Calculated properties

Within SOGGA, Cu3SbTe4 (space group P-43m) is found to have a density of states within about 0.2 eV of the Fermi level of 0.409 states/eV per atom.
monoclinic PtVSe3Te (space group Pm) was studied in HSE06+D3(BJ), where its calculated band gap equals 0.00 eV.
rhombohedral PtFeMg2O6 (space group R-3) was studied in GGA-PBEsol (remark: doubtful), where its volume equals 9.9 Å³ per atom.
Within WC, tetragonal InPt6Mn (space group P4/mmm) (strained +1.8% in shear between [110] and [001]) is found to have a density of states within about 0.2 eV of the Fermi level of 0.796 states/eV per atom, a spin polarisation near the Fermi level of 14.06 % and a largest spin moment on one atom of 3.602 μB.
AuCu4Ag2In2 (space group C2/m) was studied in HSE, where its volume equals 16.0 Å³ per atom.
Within DFT-LDA, monoclinic C4H8N2S2 (space group C2/c) (remark: doubtful: it includes the strain energy of another functional's geometry) is found to have a formation energy of -0.10 eV per atom.
Within MACE-MPA-0 (machine-learned potential), CuIn4GaO8 (space group F-43m) (remark: without LO-TO splitting) is found to have a highest zone-center phonon frequency of 500 cm⁻¹.
Within mBJ, SrSnO3 (space group Imma) is found to have a mean electron effective mass of 0.37 electron masses.
orthorhombic WNb11 (space group Immm) (pressure: 20 GPa) was studied in r²SCAN, where its lattice constant a equals 4.515 Å, its lattice constant b equals 9.017 Å, its lattice constant c equals 9.571 Å, its density equals 10.28 g/cm³, its mean distance to the nearest neighbour equals 2.744 Å and its shortest distance from W to its first shell of neighbours equals 2.734 Å.
Within MVS, trigonal hafnium molybdate (HfMo2O8) (space group P-3m1) is found to have a mean electron effective mass of 0.91 electron masses.
monoclinic C2P2O6S2 (space group C2/c) (pressure: 6 GPa) was studied in r²SCAN+D4+SOC, where its volume equals 12.5 Å³ per atom.
Ca8Co (space group Fm-3m) was studied in HSE (remark: doubtful: it includes the strain energy of another functional's geometry), where its formation energy equals 0.15 eV per atom.